DFT results

Q: What does r²SCAN give for a (0001)-oriented Ag$_{2}$Al$_{7}$Ca$_{2}$La surface [No. 166] (terminated by half a plane of Al, with Ca beneath)?
A: The workfunction is 2.94 eV.

Task: estimate the HSE06 result for tin incorporated on the indium sublattice in α-copper indium selenide (remark: further charges may be stable).
Answer: (0/+) level relative to the valence band maximum 0.86 eV and (0/+) level's depth below the conduction band minimum 0.00 eV

Q: What does r²SCAN give for a (1 0 0)-oriented Ir$_{2}$Mn surface [No. 8] (Ir-terminated, with Mn beneath and, on the other side, Mn-terminated, with Ir beneath)?
A: The averaged surface energy E$_{surf}$ is 2.42 J m⁻² and the average isotropic surface stress (positive = tensile) is 2.0 N/m.

Task: estimate the r2SCAN with HSE06 band edges result for tin incorporated on the arsenic sublattice in As$_{4}$Ca$_{3}$Ge$_{2}$ [No. 14] (at (0.49, 0.2, 0.77) on a 4e lattice site).
Answer: no. of unpaired e⁻ (charge 0) 1 and no. of unpaired e⁻ (charge -1) 0.00

Task: estimate the HSE06 result for fluorine incorporated on the selenium sublattice in CdCu$_{2}$S$_{2}$Se$_{2}$Sn [No. 5].
Answer: (0/+) level relative to the valence band maximum 0.86 eV and (0/+) level's depth below the conduction band minimum 0.00 eV

Q: What does r2SCAN+U give for a neutral lithium monovacancy in F$_{5}$FeLi$_{2}$ [No. 15] (lithium chemical potential at its upper limit)?
A: The Δμ$_{tot}$ is 1 Bohr magnetons.

Task: estimate the DD-RSH-CAM result for chlorine incorporated on the sulfur sublattice in P$_{2}$S$_{6}$Te [No. 146] (Wyckoff 9b, (x, y, z) = (-0.01, 0.31, 0.97)).
Answer: (0/+) level relative to the valence band maximum 1.26 eV, (0/+) level's depth below the conduction band minimum 0.95 eV, (-/0) level relative to the valence band maximum 1.44 eV and (-/0) level's depth below the conduction band minimum 0.77 eV

Task: estimate the DD-RSH-CAM result for titanium in an interstitial position in monoclinic hafnium dioxide [No. 14].
Answer: (2-/-) level relative to the valence band maximum 6.23 eV and (2-/-) level's depth below the conduction band minimum 0.64 eV

Q: What does r²SCAN give for the (110) surface of Sc4GeTe3 [Cmmm] (ending in half a plane of Te over 2 Sc)?
A: The scalar surface stress ½ Tr f (positive if tensile) is 0.5 N/m.

Task: estimate the r2SCAN with HSE06 band edges result for a silver monovacancy in AgBaFS [No. 129] (optimal growth conditions for forming the defect).
Answer: defect formation energy at mid-gap -0.10 eV

Task: estimate the r2SCAN with HSE06 band edges result for a silver-on-zinc antisite in AgGaSe$_{4}$Zn$_{2}$ [No. 121].
Answer: no. of unpaired e⁻ (charge 0) 1 and no. of unpaired e⁻ (charge -1) 0.00

Task: estimate the HSE06 result for hafnium hopping between interstitial positions in zinc-blende ZnS [No. 216] (q = +4) (remark: In r2SCAN a form with the displaced host atom further from the guest, or the host further rearranged, lies up to 0.3 eV below the lowest compact form).
Answer: migration barrier in all three dimensions 0.86 eV

Task: estimate the r²SCAN result for a dilute Si solute in cubic NbO$_{3}$Sr (remark: it replaces Nb; with a chemical potential of -0.12 eV for the replaced atom).
Answer: solution enthalpy referenced to the pure solute element 0.89 eV

Task: estimate the r2SCAN with HSE06 band edges result for an yttrium monovacancy in CuSe$_{2}$Y [No. 10] (on the 1a site, fractional coordinates 0, 0, 0).
Answer: no. of unpaired e⁻ (charge -2) 1 and no. of unpaired e⁻ (charge -3) 0.00

Task: estimate the HSE06 result for a silver monovacancy in AgIn$_{2}$SbTe$_{2}$ [No. 36].
Answer: (-/0) level relative to the valence band maximum 0.07 eV and (-/0) level's depth below the conduction band minimum 0.40 eV

Task: estimate the r²SCAN result for a (1 1 0)-oriented defect chalcopyrite zinc aluminum selenide surface (terminated by half a plane of AlSe$_{2}$, with ZnAlSe$_{2}$ beneath).
Answer: specific surface energy 0.70 J m⁻²